Computed values

CdO (110) (F4̄3m, no. 216), 3.6 Å film by PBEsol → surface energy γ 0.73 J/m^2; vs experiment: CdO (Fm-3m): mean surface energy 0.5 J/m² (rough surface enthalpy from heat of dissolution of powder, heat of solution calorimetry)
ordered Sn₀.₅Ge₀.₅O₂ (001) (P4̄2₁m, no. 113), 18.3 Å film by MACE-MPA-0 (machine-learned potential) → surface energy γ 2.08 J/m^2
In₃PAsSb (010) (Cm, no. 8), 8.9 Å film by optB86b-vdW (remark: doubtful: it includes the strain energy of another functional's geometry) → surface energy γ 0.58 J/m^2
wurtzite InSb (101̄0), 8.1 Å film by PBE → surface energy γ 0.29 J/m^2
NbHfN₂ (112̄0) (P6̄m2, no. 187), 4.6 Å film by PBE → surface energy γ 2.31 J/m^2
face-centered cubic Co (111), 8.1 Å film by PW91 (remark: doubtful: it includes the strain energy of another functional's geometry) → surface energy γ 2.04 J/m^2; vs experiment: Co (Fm-3m): mean surface energy 2.282 J/m² (high temperature, near melting point)
rock-salt TiN (Fm-3m), (001) surface, 8.4 Å film by MACE-MPA-0 (machine-learned potential) → surface energy γ 1.22 J/m^2
TlNi₂Se₂ (101) (I4/mmm, no. 139), 3.7 Å film by MACE-MPA-0 (machine-learned potential) → surface energy γ 0.34 J/m^2
ε-Ti₂N (001), 6.0 Å film by PET-OMAD-S (machine-learned potential) → surface energy γ 2.72 J/m^2
Ta (Im-3m), (001) surface, 8.3 Å film by PBE → surface energy γ 2.50 J/m^2; vs experiment: Ta (Im-3m): mean surface energy 2.5 J/m² (solid-vapor, at the melting point)
TiO2 (Pnma), (010) surface, 3.7 Å film by MACE-MPA-0 (machine-learned potential) (remark: doubtful) → surface energy γ 0.34 J/m^2; vs experiment: TiO2 (rutile, P42/mnm): mean surface energy 2.2 J/m² (anhydrous surface)
Ge₃C (112̄0) (P6̄m2, no. 187), 7.2 Å film by PET-OMat-S (machine-learned potential) → surface energy γ 0.01 J/m^2